Simulation summary

GGA-PBEsol run on B2 RuAl, point defect V_Ru (remark: not checked against measurements) finished: hydrostatic strain-induced shift in formation energy at ΔV/V = -1.5% = -45 meV, hydrostatic strain-induced shift in formation energy at ΔV/V = +1.5% = 33 meV, ΔEf at -2% biaxial strain in the (001) plane = -96 meV, ΔEf at +2% biaxial strain in the (001) plane = 20 meV, formation energy change ΔE_form (uniaxial stress ∥ [100], -1% strain) = -13 meV, formation energy change ΔE_form (uniaxial stress ∥ [100], +1% strain) = 6 meV
HSE run on α-quartz SiO2 in P3221, Mg on Si's site, in its lowest form at each charge (remark: not checked against measurements) finished: formation energy relative to the unstrained crystal at -1.5% hydrostatic volume strain, charge -2, Fermi energy at the valence band edge = 47 meV, formation energy relative to the unstrained crystal at +1.5% hydrostatic volume strain, charge -2, Fermi energy at the valence band edge = -50 meV, ΔE_form (-2% biaxial strain, (001) plane, q = -2, EF at VBM) = 144 meV, ΔE_form (+2% biaxial strain, (001) plane, q = -2, EF at VBM) = -179 meV, change in defect formation energy at -1% strain under uniaxial stress along [100] for charge state -2, most favorable orientation, Fermi level at the VBM = 2 meV, change in defect formation energy at +1% strain under uniaxial stress along [100] for charge state -2, most favorable orientation, Fermi level at the VBM = -82 meV
HSE run on monoclinic ZrO2, point defect Pt_Zr, minimum-energy configuration at every charge state (remark: not checked against measurements) finished: formation energy relative to the unstrained crystal at -1.5% hydrostatic volume strain, charge -2, Fermi energy at the valence band edge = 95 meV, formation energy relative to the unstrained crystal at +1.5% hydrostatic volume strain, charge -2, Fermi energy at the valence band edge = -89 meV, ΔE_form (-2% biaxial strain, (001) plane, q = -2, EF at VBM) = 561 meV, ΔE_form (+2% biaxial strain, (001) plane, q = -2, EF at VBM) = -386 meV, formation energy relative to the unstrained crystal at -1% strain under [100] uniaxial stress, charge -2, Fermi energy at the valence band edge = 68 meV, formation energy relative to the unstrained crystal at +1% strain under [100] uniaxial stress, charge -2, Fermi energy at the valence band edge = -79 meV
HSE run on InGaZnO4 in #10, point defect Mn_Ga, cation-ordered phase, lowest-total-energy configuration at each defect charge (remark: the supercell may bias an open shell's anisotropy; not checked against measurements) finished: formation energy relative to the unstrained crystal at -1.5% hydrostatic volume strain, charge +1, Fermi energy at the valence band edge = 7 meV, formation energy relative to the unstrained crystal at +1.5% hydrostatic volume strain, charge +1, Fermi energy at the valence band edge = -7 meV, ΔE_form (-2% biaxial strain, (001) plane, q = +1, EF at VBM) = -63 meV, ΔE_form (+2% biaxial strain, (001) plane, q = +1, EF at VBM) = 45 meV, formation energy relative to the unstrained crystal at -1% strain under [100] uniaxial stress, charge +1, Fermi energy at the valence band edge = -30 meV, formation energy relative to the unstrained crystal at +1% strain under [100] uniaxial stress, charge +1, Fermi energy at the valence band edge = 26 meV